Computed values

- defect chalcopyrite ZnGa₂Se₄: r2SCAN's harmonic phonons, and in part a learned potential's expansion of a structure that it relaxed and DFT didn't ΔE_g(ZPR) with r²SCAN phonons -88 meV, band-gap shift ΔE_g at 300 K from the static-lattice value, using r2SCAN phonons -230 meV, dE_g/dT near 300 K (r2SCAN phonons) -0.642 meV/K
- AlGeO₃ (P3̄1m, trigonal): r2SCAN's harmonic phonons, and in part a learned potential's expansion of a structure that it relaxed and DFT didn't ΔE_g(ZPR) with r²SCAN phonons -564 meV, band-gap shift ΔE_g at 300 K from the static-lattice value, using r2SCAN phonons -669 meV, dE_g/dT near 300 K (r2SCAN phonons) -0.726 meV/K
- BaZn(BO₃)F (P6̄, hexagonal): r2SCAN's harmonic phonons, and in part a learned potential's expansion of a structure that it relaxed and DFT didn't ΔE_g(ZPR) with r²SCAN phonons -585 meV, band-gap shift ΔE_g at 300 K from the static-lattice value, using r2SCAN phonons -865 meV, dE_g/dT near 300 K (r2SCAN phonons) -1.502 meV/K